Within r2SCAN, lanthanum(III) sulfide in R-3c, #167 is found to have an elastic stiffness c44 of 20.69 GPa, a Poisson's ratio from the Hill-averaged bulk and shear moduli of 0.355, a longitudinal sound velocity vl (polycrystalline) of 4.496 km/s, an aggregate shear-wave velocity VS of 2.129 km/s and a Debye temperature from elastic constants of 230.2 K. When La2S3 (γ, Th3P4-defect structure, I-43d) is measured, the Debye temperature is 285 K.

Within HSE06, As substituting for O (site 1 of 2) in hexagonal BaTiO3 in P63/mmc (1 in 18) is found to have a theoretical gap between the highest occupied and lowest unoccupied levels of 0.000 eV.

Sb_Te (site 3 of 3) in W2Mo2S5Te3 in P3m1, #156 (substitution level 1/9) was studied in rev-vdW-DF2, where its substitution energy equals 0.91 eV.

Within HSE06+D3(BJ), a free-standing 2D crystal of WMoS2Se2 in Pmc2_1, #26 (2 monolayers) is found to have a CBM depth below vacuum of 3.83 eV.

Within r2SCAN, Sr substituting for Y in CaYIr4 in F-43m (1 in 4) is found to have a DOS within ~0.4 eV of EF of 0.734 states/eV per atom.

Within PBEsol, the (100) surface of Mg2CdZn2Se5 in I-4m2, #119 (8.2 Å thick film) is found to have a CBM depth below vacuum of 3.93 eV.

The (001) surface of rocksalt scandium monoarsenide (10.8 Å thick film) was studied in HSE06, where its DOS within ~0.2 eV of EF equals 0.051 states/eV per atom.

Within r2SCAN+D3(BJ), the (100) surface of Zr2Te in C2/m (15.2 Å film) is found to have a DOS within ~0.2 eV of EF of 0.856 states/eV per atom.

V3Al2C in P4_132, #213 was studied in OFR2, where its DOS within ~0.4 eV of EF equals 0.515 states/eV per atom.

The (11-20) surface of Ni2CuIn2 in P3m1, #156 (8.4 Å thick film) was studied in r2SCAN, where its WF equals 4.44 eV.

Within PBEsol, SrPb2Te2Se in Immm, #71 is found to have an average electron effective mass of 0.17 m0.

Within PBEsol, Bi substituting for Mo in HfMoO4 in I41/amd (1 in 4) is found to have a theoretical gap between the highest occupied and lowest unoccupied levels of 0.000 eV.